DFT results

Vacancy-mediated migration of W in trigonal Al₃Ni₂ in P-3m1 (on Al's site, paired with a vacancy of Al) was studied in PBEsol on r²SCAN geometries (remark: not checked against measurements; activation energies built on it missed their lab check), where its barrier to migration parallel to the (001) plane equals 0.98 eV, its upper bound on the migration barrier for three-dimensional diffusion equals 1.28 eV and its E_saddle,max (solute hops) − E_min (solute–vacancy pair) equals 0.98 eV.
Within RPBE on r²SCAN geometries, vacancy-mediated migration of Ru in orthorhombic TiSi₂ in Cmcm (on Ti's site, paired with a vacancy of Ti, axes a < c < b) (remark: not checked against measurements; an upper bound; activation energies built on it missed their lab check) is found to have a diffusion barrier along [100] of 4.01 eV, an in-plane (010) migration barrier, upper bound of 4.45 eV and an E_saddle,max (solute hops) − E_min (solute–vacancy pair) of 3.32 eV.
Within RPBE on r²SCAN geometries, vacancy-mediated migration of Nb in hexagonal Os in P6₃/mmc (on Os's site, paired with a vacancy of Os) (remark: not checked against measurements) is found to have a barrier to migration parallel to the (001) plane of 2.96 eV, an upper bound on the migration barrier for three-dimensional diffusion of 3.09 eV, an E_saddle,max (solute hops) − E_min (solute–vacancy pair) of 1.91 eV and an Eb(solute–vacancy), with Eb > 0 for attraction of 0.16 eV.
diffusion of the interstitial Al along the (11-21) twin boundary in WC-type TaN was studied in RPBE (remark: not checked against measurements; some host atoms leave their sites in the lowest form; may depend on the cell's width), where its diffusion barrier along [1-100] equals 2.56 eV, its minimum migration barrier over directions, relative to the bulk value equals 0.30 eV and its migration barrier in the easiest direction minus the bulk's, plus the segregation energy equals -5.61 eV.
Within r²SCAN, vacancy-mediated migration of Hf in hexagonal NbB₂ in P6/mmm (on Nb's site, paired with a vacancy of Nb) (remark: not checked against measurements; the ideal crystal is unstable in this method; activation energies built on it missed their lab check) is found to have a barrier to migration parallel to the (001) plane of 6.28 eV, an upper bound on the migration barrier for three-dimensional diffusion of 9.36 eV and an E_saddle,max (solute hops) − E_min (solute–vacancy pair) of 6.28 eV.
Pd diffusing interstitially in tetragonal MoSi₂ in I4/mmm was studied in optB86b-vdW on r²SCAN geometries (remark: not checked against measurements), where its barrier to migration parallel to the (001) plane equals 2.92 eV and its upper bound on the migration barrier for three-dimensional diffusion equals 3.48 eV.
Within PBEsol on r²SCAN geometries, Os migration by the vacancy mechanism in V2N in P-31m (on V's site, paired with a vacancy of V) (remark: not checked against measurements; activation energies built on it missed their lab check) is found to have a barrier to migration parallel to the (001) plane of 3.11 eV, an upper bound on the migration barrier for three-dimensional diffusion of 4.19 eV and an E_saddle,max (solute hops) − E_min (solute–vacancy pair) of 3.11 eV.
Within r²SCAN, Zn diffusing interstitially in trigonal Nb₂N in P-31m (remark: not checked against measurements) is found to have a barrier to migration parallel to the (001) plane of 1.51 eV, an Em (3D) of 3.04 eV, a solution energy at the highest saddle point, relative to bulk Zn of 6.07 eV, an energy of the true interstitial relative to the lowest-energy configuration, in which it occupies a host site of 0.26 eV and an Em for the direct interstitial mechanism, solute never residing on a host site of 1.25 eV.
Within r²SCAN, diffusion of the interstitial H in bulk fluorite NiSi2 (remark: not checked against measurements) is found to have a migration energy of 0.28 eV.
Vacancy-mediated migration of Be in hexagonal HfB₂ in P6/mmm (on Hf's site, paired with a vacancy of Hf) was studied in optB86b-vdW on r²SCAN geometries (remark: not checked against measurements; activation energies built on it missed their lab check), where its barrier to migration parallel to the (001) plane equals 4.81 eV and its E_saddle,max (solute hops) − E_min (solute–vacancy pair) equals 4.81 eV.
Within PBEsol on r²SCAN geometries, vacancy-mediated migration of Pt in orthorhombic RhSi in Pnma (on Rh's site, paired with a vacancy of Rh, axes b < a < c) (remark: not checked against measurements; activation energies built on it missed their lab check) is found to have a diffusion barrier along [010] of 3.07 eV, an in-plane (001) migration barrier, upper bound of 3.14 eV, an upper bound on the migration barrier for three-dimensional diffusion of 3.52 eV and an E_saddle,max (solute hops) − E_min (solute–vacancy pair) of 3.05 eV.
Within optB86b-vdW on r²SCAN geometries, Pd migration by the vacancy mechanism in TiTaN2 in I41/amd (an ordered alloy, on N's site, paired with a vacancy of N) (remark: not checked against measurements; activation energies built on it missed their lab check) is found to have a diffusion barrier along [010] of 2.93 eV, an upper bound on the migration barrier for three-dimensional diffusion of 2.99 eV and an E_saddle,max (solute hops) − E_min (solute–vacancy pair) of 1.85 eV.
Mg migration by the vacancy mechanism in Ti2AlN in P63/mmc (on Al's site, paired with a vacancy of Al) was studied in RPBE on r²SCAN geometries (remark: not checked against measurements; activation energies built on it missed their lab check), where its barrier to migration parallel to the (001) plane equals 0.73 eV and its E_saddle,max (solute hops) − E_min (solute–vacancy pair) equals 0.68 eV.
Vacancy-mediated migration of Co in hexagonal NbSi₂ in P6₂22 (on Si's site, paired with a vacancy of Si) was studied in optB86b-vdW on r²SCAN geometries (remark: not checked against measurements; activation energies built on it missed their lab check), where its diffusion barrier along [001] equals 0.72 eV, its upper bound on the migration barrier for three-dimensional diffusion equals 1.05 eV and its E_saddle,max (solute hops) − E_min (solute–vacancy pair) equals 0.71 eV.
Pt diffusing interstitially in trigonal Ta₂N in P-31m was studied in r²SCAN (remark: not checked against measurements), where its barrier to migration parallel to the (001) plane equals 1.95 eV, its upper bound on the migration barrier for three-dimensional diffusion equals 3.49 eV and its solution energy at the highest saddle point, relative to bulk Pt equals 7.48 eV.
Within PBEsol on r²SCAN geometries, Nb diffusing interstitially in orthorhombic ZrSi₂ in Cmcm (axes c < a < b) (remark: not checked against measurements) is found to have a diffusion barrier along [100] of 1.71 eV, a barrier to migration parallel to the (010) plane of 1.82 eV, an upper bound on the migration barrier for three-dimensional diffusion of 4.35 eV and a solution energy at the highest saddle point, relative to bulk Nb of 4.45 eV.